DFT results

compound & symmetry & case & method & remark & result \\
\hline
hydroxylated α-Al2O3(0001), with 15.3 bridging OH per nm² & - & Al atom (bonded to H and 2 C, and to O of the surface) of intact adsorbed AlHMe2, coverage 0.73 per nm² & r2SCAN on r2SCAN+rVV10 geometries & - & Bader charge of Al (ground state) 2.31 e; Bader charge of Al (with the core hole, counting its charge) 2.39 e; adsorbate's gain of Bader electrons with the core hole (which overstates the charge transfer) 0.19 \\
wurtzite AlN & P63mc & C on N's site next to Ge on Al's site, charge 0, atom: Al with 3 N at 1.90 to 1.91 Å and 1 C at 1.92 Å, 1.9 Å from the defect & r2SCAN & - & Bader charge of Al (ground state) 2.39 e; change in the Bader charge of Al (from the perfect crystal) -0.02 e \\
bare RuAl(110) & - & surface Al atom (bonded to 6 Ru and 2 Al, and to Nb of the adsorbate; 0.3 Å below the adsorbate-free surface's top heavy atom) beside intact adsorbed NbCl5, coverage 1.00 per nm² & r2SCAN on r2SCAN+rVV10 geometries & at best metastable, as a reacted form is lower & Bader charge of Al (ground state) 1.64 e; Bader charge of Al (with the core hole, counting its charge) 0.16 e \\
pristine NiAl(110) & - & surface Al atom (bonded to 6 Ni and 4 Al, and to O of the adsorbate; 0.1 Å above the adsorbate-free surface's top heavy atom) beside intact adsorbed H2O2, adsorption density 1.08 nm⁻² & r2SCAN on r2SCAN+rVV10 geometries & at best metastable, as a reacted form is lower & Bader charge of Al (ground state) 1.75 e; Bader charge of Al (with the core hole, counting its charge) 0.30 e \\